DFT results

Calculations on a two-dimensional (2D) nanosheet of ordered InSiTe0.5S2.5 with vdW-DF3-opt2 (remark: doubtful) yield an ionization energy of 6.31 eV. Calculations on the (010) surface of Ca6O5F (space group C2/m) (10.1 Å film) with AM05 (remark: doubtful: it includes the strain energy of another functional's geometry) yield a surface energy of 1.41 J/m2. With GGA-PBEsol, we obtain for the (100) surface of Sr2Pd2Ga (space group Immm) (8.6 Å film) a work function of 2.83 eV. With r²SCAN, we obtain for Si substituting for Ga (site 1 of 3) in In4Ga3AlSb8 (space group Pm) (1 in 6) (remark: doubtful) a substitution energy of 1.41 eV.